hafnium-doped R3m InGaZnO₄ with a dopant concentration of 1.4×10²¹ cm⁻³ (11.1% of the indium sites), crystal with Ga and Zn in separate layers, periodic array of neutral dopants, at the undoped r2SCAN lattice, site symmetry m, no spin-orbit coupling by r2SCAN meta-GGA (remark: the same calculation in HSE06 missed its lab check; another form is close in energy, and other methods may prefer it) => absorption-edge blueshift of the pristine host in the rigid-band approximation (RBA) at equivalent electron doping 1.350 eV, m*e,opt of the undoped host in the RBA at matched carrier density 0.467 m_0, unscreened plasmon energy of the undoped host at matched electron density in the rigid-band approximation (RBA) 2.01 eV
SnO₂ (P42/mnm) at a substitutional Sb doping level of 5.7×10²⁰/cm³ (2.08% of Sn positions), periodic array of neutral dopants, at the undoped r2SCAN lattice, no spin-orbit coupling by r2SCAN meta-GGA (remark: the same calculation in HSE06 missed its lab check) => absorption-edge blueshift of the pristine host in the rigid-band approximation (RBA) at equivalent electron doping 1.027 eV, m*e,opt of the undoped host in the RBA at matched carrier density 0.344 m_0, unscreened plasmon energy of the undoped host at matched electron density in the rigid-band approximation (RBA) 1.52 eV
ZnO (P63mc) with Y on 6.25% of the Zn sites (2.6×10²¹ cm⁻³), periodic array of neutral dopants, at the undoped r2SCAN lattice, no spin-orbit coupling by HSE06 on r2SCAN geometries (remark: this method missed its lab check) => absorption-edge blueshift of the pristine host in the rigid-band approximation (RBA) at equivalent electron doping 1.999 eV, m*e,opt of the undoped host in the RBA at matched carrier density 0.550 m_0, unscreened plasmon energy of the undoped host at matched electron density in the rigid-band approximation (RBA) 2.57 eV
β-Ga₂O₃:Zr (C2/m, [Zr] = 6.3×10²⁰ cm⁻³, on 1.67% of Ga sites), periodic array of neutral dopants, site beside 6 O, at the undoped r2SCAN lattice, no spin-orbit coupling by LAK on r2SCAN geometries (remark: the same calculation in HSE06 missed its lab check) => absorption-edge blueshift of the pristine host in the rigid-band approximation (RBA) at equivalent electron doping 0.828 eV, m*e,opt of the undoped host in the RBA at matched carrier density 0.393 m_0, unscreened plasmon energy of the undoped host at matched electron density in the rigid-band approximation (RBA) 1.49 eV
InP (F-43m) with 6.25% of the In atoms replaced by Be (1.2×10²¹ cm⁻³), periodic array of neutral dopants, at the undoped r2SCAN+rVV10 lattice, no spin-orbit coupling by TASK on r2SCAN geometries (remark: the same calculation in HSE06 missed its lab check) => increase in the optical absorption threshold energy 0.494 eV, hole optical effective mass 0.540 m_0, unscreened plasma frequency 1.77 eV
F-43m InP host with silicon incorporated at 1.56% of the indium lattice positions (3.1×10²⁰ cm⁻³), periodic array of neutral dopants, at the undoped r2SCAN+rVV10 lattice, no spin-orbit coupling by TASK on r2SCAN geometries (remark: the same calculation in HSE06 missed its lab check; the sampled k-points may miss some valleys) => blue shift of the absorption edge of the undoped host at the same electron concentration in jellium 0.703 eV, electron effective mass from the plasma frequency (undoped host in jellium, same n) 0.266 m_0, unscreened free-carrier plasma energy of the undoped crystal with as many electrons and a uniform neutralising background 1.26 eV
F-43m InAs host with cadmium incorporated at 1.56% of the indium lattice positions (2.8×10²⁰ cm⁻³), periodic array of neutral dopants, at the undoped r2SCAN+rVV10 lattice, no spin-orbit coupling by r2SCAN meta-GGA (remark: the same calculation in HSE06 missed its lab check) => ΔEBM (pristine host, rigid-band model, equal hole density) 0.247 eV, optical effective mass m*_opt (undoped host, rigid bands, same hole concentration) 0.468 m_0, unscreened plasma frequency ħω_p (rigid-band model of the undoped host, same hole density) 0.904 eV
diamond-cubic Ge (Fd-3m) with 3.12% of its atoms replaced by In (1.4×10²¹ cm⁻³), periodic array of neutral dopants, at the undoped r2SCAN lattice, no spin-orbit coupling, conduction band edge taken at L by HSE06 on r2SCAN geometries (remark: this method missed its lab check) => increase in the optical absorption threshold energy 0.744 eV, hole optical effective mass 0.315 m_0, unscreened plasma frequency 2.45 eV
Be-substituted GaN (P63mc, Ga-site dopant fraction 1.39%, dopant density 6.1×10²⁰ cm⁻³), periodic array of neutral dopants, at the undoped r2SCAN lattice, no spin-orbit coupling by r2SCAN meta-GGA (remark: the same calculation in HSE06 missed its lab check) => ΔEBM (pristine host, rigid-band model, equal hole density) 0.171 eV, optical effective mass m*_opt (undoped host, rigid bands, same hole concentration) 1.48 m_0, unscreened plasma frequency ħω_p (rigid-band model of the undoped host, same hole density) 0.755 eV
F-43m InP host with selenium incorporated at 3.12% of the phosphorus lattice positions (6.1×10²⁰ cm⁻³), periodic array of neutral dopants, at the undoped r2SCAN+rVV10 lattice, no spin-orbit coupling by r2SCAN meta-GGA (remark: the same calculation in HSE06 missed its lab check) => absorption-edge blueshift of the pristine host in the rigid-band approximation (RBA) at equivalent electron doping 0.995 eV, m*e,opt of the undoped host in the RBA at matched carrier density 0.271 m_0, unscreened plasmon energy of the undoped host at matched electron density in the rigid-band approximation (RBA) 1.77 eV
F-43m InAs host with selenium incorporated at 1.56% of the arsenic lattice positions (2.8×10²⁰ cm⁻³), periodic array of neutral dopants, at the undoped r2SCAN+rVV10 lattice, no spin-orbit coupling by TASK on r2SCAN geometries (remark: the same calculation in HSE06 missed its lab check) => absorption-edge blueshift of the pristine host in the rigid-band approximation (RBA) at equivalent electron doping 1.230 eV, m*e,opt of the undoped host in the RBA at matched carrier density 0.255 m_0, unscreened plasmon energy of the undoped host at matched electron density in the rigid-band approximation (RBA) 1.23 eV
F-43m GaAs host with cadmium incorporated at 3.7% of the gallium lattice positions (8.1×10²⁰ cm⁻³), periodic array of neutral dopants, at the undoped r2SCAN lattice, no spin-orbit coupling by LAK on r2SCAN geometries (remark: the same calculation in HSE06 missed its lab check) => increase in the optical absorption threshold energy 0.325 eV, hole optical effective mass 0.449 m_0, unscreened plasma frequency 1.58 eV
InAs (F-43m) with 6.25% of the As atoms replaced by Te (1.1×10²¹ cm⁻³), periodic array of neutral dopants, at the undoped r2SCAN+rVV10 lattice, no spin-orbit coupling by r2SCAN meta-GGA (remark: the same calculation in HSE06 missed its lab check; the sampled k-points may miss some valleys) => blue shift of the absorption edge of the undoped host at the same electron concentration in jellium 1.555 eV, electron effective mass from the plasma frequency (undoped host in jellium, same n) 0.256 m_0, unscreened free-carrier plasma energy of the undoped crystal with as many electrons and a uniform neutralising background 2.45 eV
InP (F-43m) with Cd on 6.25% of the In sites (1.2×10²¹ cm⁻³), periodic array of neutral dopants, at the undoped r2SCAN+rVV10 lattice, no spin-orbit coupling by TASK on r2SCAN geometries (remark: the same calculation in HSE06 missed its lab check) => increase in the optical absorption threshold energy 0.457 eV, hole optical effective mass 0.529 m_0, unscreened plasma frequency 1.79 eV
InGaZnO4 (R3m) with Al on 11.1% of the Zn sites (1.4×10²¹ cm⁻³), crystal with Ga and Zn in separate layers, periodic array of neutral dopants, at the undoped r2SCAN lattice, no spin-orbit coupling by TASK on r2SCAN geometries (remark: the same calculation in HSE06 missed its lab check) => absorption-edge blueshift of the pristine host in the rigid-band approximation (RBA) at equivalent electron doping 1.265 eV, m*e,opt of the undoped host in the RBA at matched carrier density 0.476 m_0, unscreened plasmon energy of the undoped host at matched electron density in the rigid-band approximation (RBA) 1.99 eV
F-43m InP host with beryllium incorporated at 3.12% of the indium lattice positions (6.1×10²⁰ cm⁻³), periodic array of neutral dopants, at the undoped r2SCAN+rVV10 lattice, no spin-orbit coupling by r2SCAN meta-GGA (remark: the same calculation in HSE06 missed its lab check) => ΔEBM (pristine host, rigid-band model, equal hole density) 0.324 eV, optical effective mass m*_opt (undoped host, rigid bands, same hole concentration) 0.512 m_0, unscreened plasma frequency ħω_p (rigid-band model of the undoped host, same hole density) 1.28 eV
In2O3 (Ia-3) with Cl on 2.08% of the O sites (9.5×10²⁰ cm⁻³), periodic array of neutral dopants, at the undoped r2SCAN lattice, no spin-orbit coupling by r2SCAN meta-GGA (remark: the same calculation in HSE06 missed its lab check) => absorption-edge blueshift of the pristine host in the rigid-band approximation (RBA) at equivalent electron doping 1.221 eV, m*e,opt of the undoped host in the RBA at matched carrier density 0.389 m_0, unscreened plasmon energy of the undoped host at matched electron density in the rigid-band approximation (RBA) 1.84 eV
β-Ga₂O₃:Nb (C2/m) with [Nb] = 1.6×10²¹ cm⁻³ (4.17% of the Ga sites), periodic array of neutral dopants, site beside 6 O, at the undoped r2SCAN lattice, site symmetry m, no spin-orbit coupling by TASK on r2SCAN geometries (remark: the same calculation in HSE06 missed its lab check; dopant states pin the Fermi level, so the carrier count is an estimate) => absorption-edge blueshift of the pristine host in the rigid-band approximation (RBA) at equivalent electron doping 0.359 eV, m*e,opt of the undoped host in the RBA at matched carrier density 0.344 m_0, unscreened plasmon energy of the undoped host at matched electron density in the rigid-band approximation (RBA) 0.837 eV
O-substituted GaN (P63mc, N-site dopant fraction 2.08%, dopant density 9.2×10²⁰ cm⁻³), periodic array of neutral dopants, at the undoped r2SCAN lattice, no spin-orbit coupling by HSE06 on r2SCAN geometries (remark: this method missed its lab check) => absorption-edge blueshift of the pristine host in the rigid-band approximation (RBA) at equivalent electron doping 1.324 eV, m*e,opt of the undoped host in the RBA at matched carrier density 0.406 m_0, unscreened plasmon energy of the undoped host at matched electron density in the rigid-band approximation (RBA) 1.76 eV
Sb-substituted ZnO (P63mc, Zn-site dopant fraction 2.08%, dopant density 8.8×10²⁰ cm⁻³), periodic array of neutral dopants, at the undoped r2SCAN lattice, site symmetry 3m, no spin-orbit coupling by TASK on r2SCAN geometries (remark: the same calculation in HSE06 missed its lab check; another form is close in energy, and other methods may prefer it) => absorption-edge blueshift of the pristine host in the rigid-band approximation (RBA) at equivalent electron doping 1.097 eV, m*e,opt of the undoped host in the RBA at matched carrier density 0.432 m_0, unscreened plasmon energy of the undoped host at matched electron density in the rigid-band approximation (RBA) 1.68 eV
F-43m InAs host with carbon incorporated at 1.56% of the arsenic lattice positions (2.8×10²⁰ cm⁻³), periodic array of neutral dopants, at the undoped r2SCAN+rVV10 lattice, no spin-orbit coupling by r2SCAN meta-GGA (remark: the same calculation in HSE06 missed its lab check) => ΔEBM (pristine host, rigid-band model, equal hole density) 0.247 eV, optical effective mass m*_opt (undoped host, rigid bands, same hole concentration) 0.468 m_0, unscreened plasma frequency ħω_p (rigid-band model of the undoped host, same hole density) 0.904 eV
F-43m InAs host with magnesium incorporated at 1.56% of the indium lattice positions (2.8×10²⁰ cm⁻³), periodic array of neutral dopants, at the undoped r2SCAN+rVV10 lattice, no spin-orbit coupling by r2SCAN meta-GGA (remark: the same calculation in HSE06 missed its lab check) => increase in the optical absorption threshold energy 0.279 eV, hole optical effective mass 0.479 m_0, unscreened plasma frequency 0.894 eV
GaAs (F-43m) with 6.25% of the As atoms replaced by S (1.4×10²¹ cm⁻³), periodic array of neutral dopants, at the undoped r2SCAN lattice, no spin-orbit coupling by TASK on r2SCAN geometries (remark: the same calculation in HSE06 missed its lab check; the sampled k-points may miss some valleys) => blue shift of the absorption edge of the undoped host at the same electron concentration in jellium 0.876 eV, electron effective mass from the plasma frequency (undoped host in jellium, same n) 0.237 m_0, unscreened free-carrier plasma energy of the undoped crystal with as many electrons and a uniform neutralising background 2.83 eV
Ge-doped GaN (P63mc, 2.78% of Ga sites substituted, 1.2×10²¹ cm⁻³), periodic array of neutral dopants, at the undoped r2SCAN lattice, no spin-orbit coupling by HSE06 on r2SCAN geometries (remark: this method missed its lab check) => absorption-edge blueshift of the pristine host in the rigid-band approximation (RBA) at equivalent electron doping 1.528 eV, m*e,opt of the undoped host in the RBA at matched carrier density 0.446 m_0, unscreened plasmon energy of the undoped host at matched electron density in the rigid-band approximation (RBA) 1.94 eV